DFT results

We ran r2SCAN on r2SCAN+rVV10 geometries on a surface Si atom (bonded to H and 2 Si, and to Ga of the adsorbate; 0.2 Å above the adsorbate-free surface's top heavy atom) beside reacted GaMe3 (split into C2H6Ga (on Si) and CH3 (on Si)) on (2×1)-reconstructed Si(100) surface with each dimer atom capped by one H (θ = 0.85 nm⁻²) (remark: other products may be lower) and found that its ground-state q_Bader(Si) is 0.51 e and its net Bader charge of the core-ionized silicon atom, core-hole charge included is -0.61 e.
When a surface Si atom (bonded to 4 O; 1.7 Å below the surface's top heavy atom; one of 7 alike) of a-SiO2 with OH coverage of 4.1 nm⁻² is calculated with r2SCAN on r2SCAN+rVV10 geometries (remark: one small patch, and a learned potential made the glass; the surface is metastable, as it has a lower form), the ground-state q_Bader(Si) is 3.23 e, the net Bader charge of the core-ionized silicon atom, core-hole charge included is 3.49 e and the range of initial-state Si 2p3/2 core-level shifts among like atoms (max − min) is 0.70 eV.